Simulation summary

Task: estimate the r2SCAN meta-GGA result for CrFeMnCoN₄ (space group I4̄).
Answer: largest atomic magnetic moment 3.22 μB, saturation magnetic polarisation Js 0.27 T and magnitude of the spin polarisation of the Fermi-level density of states 69 %

Task: estimate the r²SCAN+rVV10 result for ZrY₂GeTe₆ (space group Fdd2).
Answer: net magnetic moment μ 0.00 μB per atom

Task: estimate the r²SCAN+rVV10 result for HgCu (space group Pm3̄m).
Answer: mean atomic volume 15.8 A^3/atom

Q: What does r2SCAN meta-GGA give for Ga₂Ta₂Zr₃Si (space group Cmcm)?
A: The mass density is 9.04 g/cm^3, the energy above the convex hull of competing phases is 1 meV/atom, the cohesive energy is 6.07 eV/atom and the electronic DOS g(EF) is 0.32 per eV per atom.

Task: estimate the r²SCAN+U result for TiO₂H (space group Pnma).
Answer: B0 108 GPa

Q: What does r²SCAN+rVV10 give for Rh2RuTe6 (space group Pnnm)?
A: The mean atomic volume is 23.5 A^3/atom.

Q: What does G0W0 from r²SCAN give for CsMgB₃F₁₂ (space group R3̄)?
A: The calculated smallest vertical QP gap minus fundamental QP gap (G₀W₀ without e–h interaction) is 0.00 eV.

Task: estimate the r2SCAN meta-GGA result for rutile-type ZrO2 (space group P42/mnm).
Answer: mass density 5.30 g/cm^3 and cohesive energy 7.47 eV/atom
Experiment gives ZrO2 (P21/c) a cohesive energy of 7.59 eV per atom (atomization enthalpy at 298 K, from measured heats, thermochemical cycle). Experiment gives ZrO2 (baddeleyite, P21/c) a density of 5.7 g/cm³ (specific gravity).

Task: estimate the r2SCAN meta-GGA result for Sr₂TeO₅ (space group I4̄).
Answer: mass density 4.89 g/cm^3, energy above the convex hull of competing phases 179 meV/atom and cohesive energy 4.66 eV/atom

Task: estimate the r2SCAN meta-GGA result for SnMg₄B₂ (space group I4/mmm).
Answer: calculated Eg 0.00 eV

Task: estimate the r²SCAN+rVV10 result for BPTeSe₃ (space group P1).
Answer: ΔHf 0.01 eV/atom

Task: estimate the derived from the RPA on the volume (on r²SCAN's orbitals) result for Pd₃H₂ (space group Immm).
Answer: mass density ρ within the random phase approximation (RPA) 10.84 g/cm^3